Calculated properties

formula & space group & system & theory & result \\
\hline
MgSiPAs & I212121 & - & PET-MAD-S 1.6 (machine-learned potential) & lowest optical phonon frequency at Γ (imaginary shown as negative) 109.0 1/cm; lattice thermal conductivity (κ_xx + κ_yy + κ_zz)/3 at 300 K 20.43 W/mK; lattice thermal conductivity (κ_xx + κ_yy + κ_zz)/3 at 300 K with one isotope per element 20.75 W/mK \\
tetragonal GePt4Si3Ti4 & I-42m & - & PET-OMAD-S (machine-learned potential) & lowest optical phonon frequency at Γ (imaginary shown as negative) 103.5 1/cm; lattice thermal conductivity (κ_xx + κ_yy + κ_zz)/3 at 300 K 21.62 W/mK; lattice thermal conductivity κ_⊥ (normal to c) at 300 K 22.97 W/mK; c-axis lattice thermal conductivity at 300 K 18.91 W/mK; lattice thermal conductivity (κ_xx + κ_yy + κ_zz)/3 at 300 K with one isotope per element 22.16 W/mK \\
Ga3Al4Sb7 & R3m & - & PBEsol & lowest optical phonon frequency at Γ (imaginary shown as negative) 26.31 1/cm; lattice thermal conductivity (κ_xx + κ_yy + κ_zz)/3 at 300 K 26.54 W/mK; lattice thermal conductivity κ_⊥ (normal to c) at 300 K 28.83 W/mK; c-axis lattice thermal conductivity at 300 K 21.95 W/mK; lattice thermal conductivity (κ_xx + κ_yy + κ_zz)/3 at 300 K with one isotope per element 27.04 W/mK \\
rhombohedral Ag2AuCo & R3m & - & EAM (force field) & lowest optical phonon frequency at Γ (imaginary shown as negative) 50.65 1/cm \\
h-boron nitride & P6_3/mmc & shear strain of +3% between the [11-20] and [1-100] directions & r2SCAN+rVV10 & lowest optical phonon frequency at Γ (imaginary shown as negative) 50.34 1/cm \\
rhombohedral CdCN2 (cadmium cyanamide) & R-3m & shear strain of +2.4% between the [11-20] and [1-100] directions & HSE06 & lowest optical phonon frequency at Γ (imaginary shown as negative) 170.2 1/cm \\
tetragonal B4Ga3P7 & I-4m2 & (100)-plane biaxial strain: -3%, cell clamped out of plane & MACE-MPA-0 (machine-learned potential) & lowest optical phonon frequency at Γ (imaginary shown as negative) 72.31 1/cm \\
rhombohedral MgS3Zn2 & R3m & - & PBEsol & lowest optical phonon frequency at Γ (imaginary shown as negative) 59.71 1/cm; lattice thermal conductivity (κ_xx + κ_yy + κ_zz)/3 at 300 K 15.65 W/mK; lattice thermal conductivity κ_⊥ (normal to c) at 300 K 17.20 W/mK; c-axis lattice thermal conductivity at 300 K 12.56 W/mK; lattice thermal conductivity (κ_xx + κ_yy + κ_zz)/3 at 300 K with one isotope per element 16.33 W/mK \\
Cd4SSe3 & R3m & - & LDA & lowest optical phonon frequency at Γ (imaginary shown as negative) 27.83 1/cm \\
SrPb3S4 & Cmmm & - & r2SCAN & lowest optical phonon frequency at Γ (imaginary shown as negative) 27.61 1/cm \\
rhombohedral Al4CoRu2 & R-3m & under uniaxial strain of -2% in the [11-20] direction & PBEsol & lowest optical phonon frequency at Γ (imaginary shown as negative) 106.2 1/cm \\
monoclinic InSSiTe2 & C2 & - & HSE06+D3(BJ) & lowest optical phonon frequency at Γ (imaginary shown as negative) 37.28 1/cm \\
rhombohedral AsIn4PSb2 & R3m & - & PET-OMAD-S (machine-learned potential) & lowest optical phonon frequency at Γ (imaginary shown as negative) 27.88 1/cm \\
orthorhombic AgNiTi4 & Cmmm & in the Ti4PdAg lattice & r2SCAN & lowest optical phonon frequency at Γ (imaginary shown as negative) -104.0 1/cm \\
rhombohedral SeTe6Zn7 & R3m & - & r2SCAN & lowest optical phonon frequency at Γ (imaginary shown as negative) 24.62 1/cm; lattice thermal conductivity (κ_xx + κ_yy + κ_zz)/3 at 300 K 10.74 W/mK; lattice thermal conductivity κ_⊥ (normal to c) at 300 K 10.99 W/mK; c-axis lattice thermal conductivity at 300 K 10.24 W/mK; lattice thermal conductivity (κ_xx + κ_yy + κ_zz)/3 at 300 K with one isotope per element 11.09 W/mK \\
rhombohedral B5P3Sb2 & R3m & (0001) plane strained biaxially by +2% & r2SCAN & lowest optical phonon frequency at Γ (imaginary shown as negative) 83.93 1/cm \\